With ωB97M-V//r2SCAN+rVV10, we obtain for the reaction Al* + 3 F* + HI(g) → Al vacancy + AlF2I(g) + HF(g) at a top Al atom (originally bonded to 5 F) on α-AlF3(11-20) (1.39 nm² cell) (remark: r2SCAN+rVV10 missed its lab check on which materials etch) an energy of the overall reaction per atom removed of 4.38 eV. With ωB97M-V//r2SCAN+rVV10, we obtain for the reaction Sn* + 4 F* + CH3CN(g) → Sn vacancy + SnF4(CH3CN)(g) at a top Sn atom (originally bonded to 5 O and 1 F) on SnO₂(110) (rutile, fluorinated, F coverage 9.3 nm⁻²) (1.29 nm² cell) (remark: not checked against measurements; sensitive to the slab's thickness) an energy of the overall reaction per atom removed of 5.18 eV. Calculations on the reaction Hf* + 4 F* + 4 SiH4(g) → Hf vacancy + HfH4(g) + 4 SiH3F(g) at a top Hf atom (originally bonded to 6 F; already out on the surface, 6.3 Å from its lattice site) on HfO₂(-111) (monoclinic, fluorinated surface, 18.3 F/nm²) (in a rebuilt form of the surface, 1.31 nm² cell) with ωB97M-V//r2SCAN+rVV10 (remark: r2SCAN+rVV10 missed its lab check on which materials etch; the last uptake includes an O atom's return to its site; the surface has many rebuilt forms, and lower ones may exist; the surface is metastable, as it has a lower form) yield an energy of the overall reaction per atom removed of 7.19 eV. Calculations on the etch reaction LaCl3(s) + 2 N2H4(g) → LaCl3(N2H4)2(g) of periodic bulk crystal of LaCl₃ (space group P63/m) with HSE06-D3(BJ)//r2SCAN+rVV10 (remark: only r2SCAN+rVV10 has a lab check's verdict) yield an energy of the overall reaction per atom removed of 1.15 eV. With RPBE//r2SCAN+rVV10, we obtain for the etch reaction MnCl2(s) + HBr(g) → MnClBr(g) + HCl(g) of periodic bulk crystal of MnCl₂ (space group R-3m) (remark: only r2SCAN+rVV10 has a lab check's verdict) an energy of the overall reaction per atom removed of 0.76 eV. With HSE06-D3(BJ)//r2SCAN+rVV10, we obtain for the reaction Ga* + 3 F* + 3 CF3COOH(g) → Ga vacancy + Ga(CF3COO)3(g) + 3 HF(g) at a top Ga atom (originally bonded to 3 F and 2 O) on fluorinated β-Ga2O3(010), with 11.6 F per nm² (1.37 nm² cell) (remark: r2SCAN+rVV10 missed its lab check on which materials etch; the surface is metastable, as it has a lower form) an energy of the overall reaction per atom removed of 3.92 eV. Calculations on the etch reaction CdF2(s) + pyridine(g) → CdF2(py)(g) (py = pyridine) of periodic bulk crystal of CdF₂ (space group Fm-3m) with HSE06-D3(BJ)//r2SCAN+rVV10 (remark: only r2SCAN+rVV10 has a lab check's verdict) yield an energy of the overall reaction per atom removed of 2.01 eV. Calculations on the reaction Mg* + 2 HCl(g) + NMe3(g) → Mg vacancy holding 2 H + MgCl2(NMe3)(g) at a top Mg atom (originally bonded to 5 O) on clean MgO(100) (1.41 nm² cell) with HSE06-D3(BJ)//r2SCAN+rVV10 (remark: not checked against measurements) yield an energy of the overall reaction per atom removed of -0.11 eV. Calculations on the reaction Ni* + 2 Cl* + 2 HNMe2(g) → Ni(NMe2)2(g) + 2 HCl(g) at the added Ni atom (originally bonded to 4 Cl) on NiCl₂(10-14) with a single NiCl₂ unit added (1.44 nm² cell) with RPBE//r2SCAN+rVV10 (remark: r2SCAN+rVV10 missed its lab check on which materials etch; its electronic state is in doubt) yield an energy of the overall reaction per atom removed of 1.61 eV. Calculations on the reaction Sc* + 3 F* + CF3COOH(g) → Sc vacancy + ScF2(CF3COO)(g) + HF(g) at a top Sc atom (originally bonded to 5 F) on ScF₃(100) surface at its five-coordinated site (1.62 nm² cell) with r2SCAN+rVV10 (remark: this method missed its lab check on which materials etch; includes a rearrangement of the surface; the vacancy's form may be peculiar to r2SCAN+rVV10) yield an energy of the overall reaction per atom removed of 5.05 eV. With rev-vdW-DF2//r2SCAN+rVV10, we obtain for the etch reaction PdCl2(s) + HBr(g) → PdClBr(g) + HCl(g) of periodic bulk crystal of PdCl₂ (space group Pnnm) (remark: only r2SCAN+rVV10 has a lab check's verdict; another spin state is close in energy) an energy of the overall reaction per atom removed of 2.39 eV. With HSE06-D3(BJ)//r2SCAN+rVV10, we obtain for the reaction Zr* + 4 F* + 2 HI(g) → ZrF2I2(g) + 2 HF(g) at the added Zr atom (originally bonded to 6 F) on β-ZrF4(100) with one added ZrF4 unit (1.54 nm² cell) (remark: r2SCAN+rVV10 missed its lab check on which materials etch) an energy of the overall reaction per atom removed of 2.08 eV. With HSE06-D3(BJ)//r2SCAN+rVV10, we obtain for the reaction Cr* + 3 F* + Hacac(g) → Cr vacancy + CrF2(acac)(g) + HF(g) at a top Cr atom (originally bonded to 5 F) on CrF3(01-12) at its fivefold site (1.27 nm² cell) (remark: r2SCAN+rVV10 missed its lab check on which materials etch; includes a rearrangement of the surface) an energy of the overall reaction per atom removed of 5.18 eV. Calculations on the reaction Co* + 2 F* + 2 CH4(g) → Co vacancy + Co(CH3)2(g) + 2 HF(g) at a top Co atom (originally bonded to 5 F) on CoF2(110) (1.25 nm² cell) with RPBE//r2SCAN+rVV10 (remark: r2SCAN+rVV10 missed its lab check on which materials etch; its electronic state is in doubt) yield an energy of the overall reaction per atom removed of 4.80 eV. With rev-vdW-DF2//r2SCAN+rVV10, we obtain for the etch reaction NiO(s) + 2 HCl(g) + TMEDA(g) → NiCl2(TMEDA)(g) + H2O(g) (TMEDA = tetramethylethylenediamine) of periodic bulk crystal of NiO (space group Fm-3m) (remark: only r2SCAN+rVV10 has a lab check's verdict) an energy of the overall reaction per atom removed of -1.46 eV. With ωB97M-V//r2SCAN+rVV10, we obtain for the reaction Sn* + 4 F* + 3 Htfac(g) → Sn vacancy + SnF(tfac)3(g) + 3 HF(g) (tfac = trifluoroacetylacetonate) at a top Sn atom (originally bonded to 6 F) on SnF₄(001) facet (1.65 nm² cell) (remark: r2SCAN+rVV10 missed its lab check on which materials etch) an energy of the overall reaction per atom removed of 3.73 eV. Calculations on the reaction Ga* + 3 F* + 2 HI(g) → GaFI2(g) + 2 HF(g) at the added Ga atom (originally bonded to 6 F) on GaF₃(01-12) with a single GaF₃ unit added (2.01 nm² cell) with HSE06-D3(BJ)//r2SCAN+rVV10 (remark: r2SCAN+rVV10 missed its lab check on which materials etch) yield an energy of the overall reaction per atom removed of 1.10 eV. With HSE06-D3(BJ)//r2SCAN+rVV10, we obtain for the reaction Zr* + 4 F* + 3 NH3(g) → ZrF(NH2)3(g) + 3 HF(g) at the added Zr atom (originally bonded to 6 F) on β-ZrF₄(100) plus one ZrF₄ formula unit (1.54 nm² cell) (remark: r2SCAN+rVV10 missed its lab check on which materials etch) an energy of the overall reaction per atom removed of 5.27 eV. Calculations on the reaction In* + 3 F* + 3 CH3SH(g) → In vacancy + In(SCH3)3(g) + 3 HF(g) at a top In atom (originally bonded to 6 F) on InF₃(01-12) facet (1.17 nm² cell) with HSE06-D3(BJ)//r2SCAN+rVV10 (remark: r2SCAN+rVV10 missed its lab check on which materials etch) yield an energy of the overall reaction per atom removed of 3.54 eV. With HSE06-D3(BJ)//r2SCAN+rVV10, we obtain for the reaction Ba* + 2 F* + 2 PMe3(g) → Ba vacancy + BaF2(PMe3)2(g) at a top Ba atom (originally bonded to 7 F) on BaF₂(111) facet (1.48 nm² cell) (remark: not checked against measurements) an energy of the overall reaction per atom removed of 4.64 eV. Calculations on the reaction Hf* + 4 Cl* + 4 H2O(g) → Hf vacancy + Hf(OH)4(g) + 4 HCl(g) at a top Hf atom (originally bonded to 4 O and 3 Cl) on chlorinated monoclinic HfO2(-111), with 9.2 Cl per nm² (1.31 nm² cell) with r2SCAN+rVV10 (remark: this method missed its lab check on which materials etch; includes the strain of a crowded layer; may include a rearrangement of the surface) yield an energy of the overall reaction per atom removed of 3.01 eV. Calculations on the reaction La* + 3 Hacnac(g) → La vacancy holding 3 H + La(acnac)3(g) (acnac = 4-iminopent-2-en-2-olate) at a top La atom (originally bonded to 6 O) on pristine hexagonal La₂O₃(0001) (1.20 nm² cell) with ωB97M-V//r2SCAN+rVV10 (remark: r2SCAN+rVV10 missed its lab check on which materials etch) yield an energy of the overall reaction per atom removed of -0.81 eV. With r2SCAN+rVV10, we obtain for the reaction Zn* + 2 Cl* + 2 SMe2(g) → Zn vacancy + ZnCl2(SMe2)2(g) at a top Zn atom (originally bonded to 4 Cl) on δ-ZnCl₂(100) surface (1.82 nm² cell) (remark: not checked against measurements) an energy of the overall reaction per atom removed of 0.79 eV. With rev-vdW-DF2//r2SCAN+rVV10, we obtain for the etch reaction CuO(s) + 2 HCl(g) + PMe3(g) → CuCl2(PMe3)(g) + H2O(g) of periodic bulk crystal of CuO (space group P21/c) (remark: only r2SCAN+rVV10 has a lab check's verdict; r2SCAN+rVV10 distorts this crystal's cell) an energy of the overall reaction per atom removed of -1.39 eV. With rev-vdW-DF2//r2SCAN+rVV10, we obtain for the reaction Sr* + 2 F* + 2 CH3COOH(g) → Sr vacancy + Sr(CH3COO)2(g) + 2 HF(g) at a top Sr atom (originally bonded to 7 F) on SrF₂(111) facet (1.29 nm² cell) (remark: r2SCAN+rVV10 missed its lab check on which materials etch) an energy of the overall reaction per atom removed of 5.61 eV. With r2SCAN+rVV10, we obtain for the reaction Cu* + 2 Cl* + dmpe(g) → Cu vacancy + CuCl2(dmpe)(g) (dmpe = 1,2-bis(dimethylphosphino)ethane) at a top Cu atom (originally bonded to 4 Cl) on CuCl₂(001) facet (1.67 nm² cell) (remark: not checked against measurements; a lower magnetic state may exist) an energy of the overall reaction per atom removed of 1.21 eV. With r2SCAN+rVV10, we obtain for the reaction Y* + 3 F* + 2 Si(CH3)3(OCH3)(g) → Y vacancy + YF(OCH3)2(g) + 2 SiF(CH3)3(g) at a top Y atom (originally bonded to 3 O and 3 F) on fluorinated bixbyite Y2O3(111), with 3.1 F per nm² (1.94 nm² cell) (remark: this method missed its lab check on which materials etch) an energy of the overall reaction per atom removed of 8.80 eV. With HSE06-D3(BJ)//r2SCAN+rVV10, we obtain for the etch reaction 1/2 Al2O3(s) + 3 HCl(g) + DME(g) → AlCl3(DME)(g) + 1.5 H2O(g) (DME = 1,2-dimethoxyethane) of periodic bulk crystal of Al₂O₃ (space group R-3c) (remark: only r2SCAN+rVV10 has a lab check's verdict) an energy of the overall reaction per atom removed of 0.17 eV. With r2SCAN+rVV10, we obtain for the reaction Pb* + 2 F* + 2 PMe3(g) → Pb vacancy + PbF2(PMe3)2(g) at a top Pb atom (originally bonded to 7 F) on β-PbF₂ (111) facet (1.35 nm² cell) (remark: not checked against measurements; the vacancy's form may be peculiar to r2SCAN+rVV10) an energy of the overall reaction per atom removed of 1.19 eV.